First-principles data

NASICON-type SrTi4P6O24, negative charge carriers (e⁻)
functional: HSE06 + spin-orbit coupling
remark: The electrons are so heavy that they may hop rather than move in bands, which the calculation assumes
Seebeck coefficient at 600 K (doping 1e+18 per cm³): -853 μV/K
Seebeck coefficient at 600 K (doping 1e+19 per cm³): -654 μV/K
Seebeck coefficient at 600 K (doping 1e+20 per cm³): -456 μV/K
Seebeck coefficient at 600 K (doping 1e+21 per cm³): -258 μV/K